DFT results

- amorphous oxide with a metal composition of In:Ga:Zn = 2:1:3, O vacancy holding one H (charge 0; with one electron trapped on metals): HSE06 on r2SCAN geometries (remark: not checked against measurements; a learned potential made the glass; such forms are almost never the stable ones; most sites may ionize in a larger cell; some sites aren't minima in HSE06; some sites have a separate and much higher structure than the next lower charge's) SD of the complete ESR hyperfine pattern from In, Ga and H (10-site average) 255.1 mT, smallest overall electron spin resonance rms line width due to In, Ga and H hyperfine structure among 10 sites 17.4 mT, largest overall EPR linewidth (standard deviation) from In, Ga and H hyperfine interactions across 10 sites 563.8 mT, standard deviation (1σ) across 10 sites of the overall rms ESR linewidth from In, Ga and H hyperfine coupling 193.8 mT
- glassy InGaZnO4, O vacancy holding one H (charge 0; as H on metal; the missing O was bonded to 1 In, 1 Ga and 2 Zn; nearest metals Ga at 2.0 Å, Zn at 2.2 Å, In at 2.3 Å, Zn at 2.4 Å and In at 3.5 Å): r²SCAN (remark: not checked against measurements; a learned potential made the glass; it may ionize in a larger cell; this form is never the stable one in HSE06) RMS field spread σB of the whole In, Ga and H EPR hyperfine pattern about its center of gravity 132.4 mT, overall ESR hyperfine broadening from In, Ga and H nuclei (standard deviation σ, single dominant nucleus excluded) 26.5 mT, fractional spin participation ratio in a supercell of approximately 170 atoms 0.028
- amorphous Ga-Zn mixed oxide with a molar Ga-to-Zn ratio of 1:2, O vacancy holding one H (charge 0; as H on metal; the missing O was bonded to 2 Ga and 1 Zn; nearest metals Zn at 1.7 Å, Ga at 2.1 Å, Ga at 2.1 Å, Ga at 3.4 Å and Zn at 3.4 Å): r²SCAN (remark: not checked against measurements; a learned potential made the glass; it may ionize in a larger cell; this form is never the stable one in HSE06) RMS field spread σB of the whole In, Ga and H EPR hyperfine pattern about its center of gravity 128.3 mT, overall ESR hyperfine broadening from In, Ga and H nuclei (standard deviation σ, single dominant nucleus excluded) 15.4 mT, fractional spin participation ratio in a supercell of approximately 160 atoms 0.036
- amorphous Ga-Zn mixed oxide with a molar Ga-to-Zn ratio of 1:5, O vacancy holding one H (charge 0; as H on metal; the missing O was bonded to 2 Ga and 1 Zn; nearest metals Ga at 1.8 Å, Ga at 1.8 Å, Zn at 1.9 Å, Zn at 3.3 Å and Zn at 3.4 Å): HSE06 on r2SCAN geometries (remark: not checked against measurements; a learned potential made the glass; it may ionize in a larger cell; this form is never the stable one in HSE06) RMS field spread σB of the whole In, Ga and H EPR hyperfine pattern about its center of gravity 122.8 mT, overall ESR hyperfine broadening from In, Ga and H nuclei (standard deviation σ, single dominant nucleus excluded) 2.6 mT, fractional spin participation ratio in a supercell of approximately 150 atoms 0.027
- amorphous Ga-Zn mixed oxide with a molar Ga-to-Zn ratio of 5:1, O vacancy holding one H (charge 0; as H on metal; the missing O was bonded to 3 Ga and 1 Zn; nearest metals Ga at 1.6 Å, Ga at 1.9 Å, Ga at 2.0 Å, Zn at 2.6 Å and Ga at 3.5 Å): r²SCAN (remark: not checked against measurements; a learned potential made the glass; this form is never the stable one in HSE06) RMS field spread σB of the whole In, Ga and H EPR hyperfine pattern about its center of gravity 86.2 mT, overall ESR hyperfine broadening from In, Ga and H nuclei (standard deviation σ, single dominant nucleus excluded) 25.4 mT, fractional spin participation ratio in a supercell of approximately 170 atoms 0.039
- amorphous In-Ga-Zn oxide (In:Ga:Zn = 2:3:1), O vacancy holding one H (charge 0; as H on metal; the missing O was bonded to 3 In; nearest metals In at 2.0 Å, In at 2.1 Å, Ga at 2.4 Å, In at 2.6 Å and Ga at 3.1 Å): HSE06 on r2SCAN geometries (remark: not checked against measurements; a learned potential made the glass; it may ionize in a larger cell; this form is never the stable one in HSE06) RMS field spread σB of the whole In, Ga and H EPR hyperfine pattern about its center of gravity 119.8 mT, overall ESR hyperfine broadening from In, Ga and H nuclei (standard deviation σ, single dominant nucleus excluded) 31.7 mT, fractional spin participation ratio in a supercell of approximately 170 atoms 0.030
- amorphous oxide with a metal composition of In:Ga:Zn = 3:1:1, O vacancy with one H 2.4 Å away (charge 0; as H on metal; the missing O was bonded to 3 In and 1 Ga; the metals nearest to the vacant site are Ga at 1.6 Å, In at 2.3 Å, In at 2.5 Å, In at 3.6 Å and Ga at 3.8 Å): HSE06 on r2SCAN geometries (remark: not checked against measurements; a learned potential made the glass; it may ionize in a larger cell; this form is never the stable one in HSE06) RMS field spread σB of the whole In, Ga and H EPR hyperfine pattern about its center of gravity 148.6 mT, overall ESR hyperfine broadening from In, Ga and H nuclei (standard deviation σ, single dominant nucleus excluded) 29.5 mT, fractional spin participation ratio in a supercell of approximately 170 atoms 0.026
- amorphous Ga-Zn mixed oxide with a molar Ga-to-Zn ratio of 1:1, O vacancy holding one H (charge 0; as H on metal; the missing O was bonded to 1 Ga and 3 Zn; nearest metals Zn at 1.7 Å, Zn at 2.0 Å, Ga at 2.2 Å, Zn at 2.7 Å and Zn at 3.0 Å): r²SCAN (remark: not checked against measurements; a learned potential made the glass; it may ionize in a larger cell; this form is never the stable one in HSE06) RMS field spread σB of the whole In, Ga and H EPR hyperfine pattern about its center of gravity 6.4 mT, overall ESR hyperfine broadening from In, Ga and H nuclei (standard deviation σ, single dominant nucleus excluded) 5.3 mT, fractional spin participation ratio in a supercell of approximately 160 atoms 0.056
- amorphous In-Ga-Zn oxide (In:Ga:Zn = 4:2:3), O vacancy holding one H (charge 0; as H on metal; the missing O was bonded to 3 In and 1 Zn; nearest metals In at 1.9 Å, In at 2.4 Å, Zn at 2.5 Å, In at 2.6 Å and Zn at 3.6 Å): HSE06 on r2SCAN geometries (remark: not checked against measurements; a learned potential made the glass; it may ionize in a larger cell; this form is never the stable one in HSE06) RMS field spread σB of the whole In, Ga and H EPR hyperfine pattern about its center of gravity 706.0 mT, overall ESR hyperfine broadening from In, Ga and H nuclei (standard deviation σ, single dominant nucleus excluded) 23.3 mT, fractional spin participation ratio in a supercell of approximately 170 atoms 0.022